The Ti_Mo defect in Mo3Al (Pm-3n) was studied in RPBE (remark: not checked against measurements), where its formation energy relative to that of Ti's most stable site (extreme Mo-rich limit, where a native defect costs no energy) equals 0.59 eV, its formation energy relative to that of Ti's most stable site (extreme Al-rich limit, where a native defect costs no energy) equals 0.00 eV and its formation energy relative to that of Ti's most stable site (chemical potentials midway between their two extremes) equals 0.00 eV.

Within RPBE, the Ti_Al defect in RuAl (Pm-3m) (remark: not checked against measurements) is found to have a formation energy relative to that of Ti's most stable site (extreme Ru-rich limit, where a native defect costs no energy) of 0.00 eV, a formation energy relative to that of Ti's most stable site (extreme Al-rich limit, where a native defect costs no energy) of 0.00 eV and a formation energy relative to that of Ti's most stable site (chemical potentials midway between their two extremes) of 0.00 eV.

Titanium displaced off-center from the silicon lattice site in ZrSi2 (Cmcm) (Si 4c site with nearest-neighbor Si at 2.39 Å) was studied in GGA-PBEsol (remark: not checked against measurements), where its formation energy relative to that of Ti's most stable site (extreme Zr-rich limit, where a native defect costs no energy) equals 0.00 eV, its formation energy relative to that of Ti's most stable site (extreme Si-rich limit, where a native defect costs no energy) equals 4.57 eV and its formation energy relative to that of Ti's most stable site (chemical potentials midway between their two extremes) equals 1.83 eV.

The Ti_Si defect in NiSi2 (Fm-3m) was studied in GGA-PBEsol (remark: not checked against measurements; the real crystal may never be dilute in its defects), where its formation energy relative to that of Ti's most stable site (extreme Ni-rich limit, where a native defect costs no energy) equals 0.11 eV, its formation energy relative to that of Ti's most stable site (extreme Si-rich limit, where a native defect costs no energy) equals 0.82 eV and its formation energy relative to that of Ti's most stable site (chemical potentials midway between their two extremes) equals 0.46 eV.